DFT results

Within r²SCAN, Pu3PbK4O12 in Im-3m is found to have a magnitude of the Pu spin magnetic moment with spin-orbit coupling of 1.78 μ_B and a net spin magnetic moment including spin–orbit interaction of 5.65 μB per formula unit.

Within r²SCAN+rVV10, Ba2US5H in Cmc2_1 is found to have a magnitude of the U spin magnetic moment with spin-orbit coupling of 1.03 μ_B.